First-principles data

Calculations on an ordered alloy with Ga on 1 of 4 In sites in InP (F-43m) (neutral In3GaP4 cell of symmetry P-43m, in shear on (111) along [11-2], other stresses relaxed) with r2SCAN yield a min. In-P distance at max. stress (neighbors defined at zero strain) of 2.54 Å, a maximum In–P bond length at peak stress (bonds as defined in the unstrained crystal) of 2.66 Å, a min. Ga-P distance at max. stress (neighbors defined at zero strain) of 2.37 Å and a maximum Ga–P bond length at peak stress (bonds as defined in the unstrained crystal) of 2.45 Å.